Simulation summary

crystal & symmetry & method & remark & energy of formation [eV per atom] \\
\hline
Ti2VCN2 & I4mm & PBE+rVV10L & doubtful: it includes the strain energy of another functional's geometry & -1.3 \\
TiNb2Ru3 & P4/mmm & r²SCAN+SOC & - & -0.4 \\
tetragonal sodium plumbite & I4/mmm, tetragonal & DFT-PBE & doubtful: it includes the strain energy of another functional's geometry & -1.0 \\
rhombohedral Ba₂AsCl & R3̄m, rhombohedral & DFT-r2SCAN & - & -2.0 \\